Simulation summary

[DD-r2SCAN] c-boron nitride, C_N defect, total spin moment of 1 μB in the 0 charge state and 0 μB in the -1 charge state: mass-weighted displacement ΔQ between the charge states (0/-1) = 0.65 amu^½ Å, largest displacement of an atom between the charge states (0/-1) = 0.12 Å
[hybrid DFT (HSE06)] 4H-silicon carbide (P6₃mc), Ru_Si defect, Si(h) site, total magnetization 1 μ_B (q = +1) and 0 μ_B (q = 0): mass-weighted displacement ΔQ between the charge states (+1/0) = 0.50 amu^½ Å, largest displacement of an atom between the charge states (+1/0) = 0.04 Å